{"compound": "CrBe3", "space_group": "Pm-3m", "method": "r2SCAN, harmonic", "lowest optical phonon at Γ (negative if imaginary) by r2SCAN [cm⁻¹]": 489, "highest phonon at Γ without the LO shift by r2SCAN [cm⁻¹]": 610, "lowest phonon among the waves that double the cell (negative if imaginary) by r2SCAN [cm⁻¹]": 265, "most imaginary phonon (negative, or 0 if there is none) by r2SCAN [cm⁻¹]": 0, "top of the phonon spectrum by r2SCAN [cm⁻¹]": 662, "mean phonon frequency by r2SCAN [cm⁻¹]": 474}
{"compound": "half-Heusler HfIrAs", "space_group": "F4̄3m", "method": "r2SCAN", "net magnetic moment [μB per atom]": 0.0}
{"compound": "NaZnBi", "space_group": "P4/nmm", "method": "r2SCAN", "volume [Å³ per atom]": 26}
{"compound": "Er₂Fe₁₅Co₂", "space_group": "R3̄m", "method": "r2SCAN", "density [g/cm³]": 8.35, "states at Fermi level [per eV per atom]": 0.49}
{"compound": "NiFe2SiO6", "space_group": "P2/c", "method": "r2SCAN+U", "density [g/cm³]": 4.68, "energy above competing phases [meV/atom]": 53}
{"compound": "WMo2O7", "space_group": "P212121", "method": "r2SCAN+rVV10", "density [g/cm³]": 7.19, "energy above competing phases [meV/atom]": 24, "cohesive energy [eV/atom]": 6.24, "states at Fermi level [per eV per atom]": 0.16}
{"compound": "ThFe₄Al₈", "space_group": "I4/mmm", "method": "r2SCAN", "theoretical band gap [eV]": 0.0}
{"compound": "BaHfSeS₂", "space_group": "P2₁2₁2₁", "method": "r2SCAN+rVV10", "formation energy [eV per atom]": -2.1}
{"compound": "TiV2C2", "space_group": "Immm", "method": "r2SCAN", "net magnetic moment [μB per atom]": 0.0}
{"compound": "Mg2Cd3S5", "space_group": "Imm2", "method": "HSE06", "theoretical least direct gap [eV]": 2.92, "theoretical band gap with spin-orbit coupling [eV]": 2.91}
{"compound": "NbWMn₄GaGe", "space_group": "R3m", "method": "r2SCAN+rVV10", "volume [Å³ per atom]": 14}
{"compound": "LaMoN3", "space_group": "I23", "system": "no spin", "method": "r2SCAN", "formation energy [eV per atom]": -1.0}
{"compound": "TiCO3", "space_group": "P21", "method": "r2SCAN+U+rVV10", "density [g/cm³]": 3.13, "energy above competing phases [meV/atom]": 45, "states at Fermi level [per eV per atom]": 0.02}
{"compound": "Mg₃AgSb₃", "space_group": "P3m1", "method": "r2SCAN+rVV10", "volume [Å³ per atom]": 25}
{"compound": "Ti₄Mn₄AlH₂", "space_group": "Cmcm", "system": "double counting: fixed, bands: r2scan, kelvin: 600", "method": "r2SCAN+DMFT at 600 K with a fixed double counting, paramagnetic", "paramagnet's gap by DMFT [eV]": 0.0, "paramagnet's largest lasting local moment along one axis by DMFT [μB]": 1.35, "largest instantaneous local moment along one axis by DMFT [μB]": 2.35}
{"compound": "Ag₂Bi₂O₃", "space_group": "P1", "method": "r2SCAN+rVV10", "volume [Å³ per atom]": 18}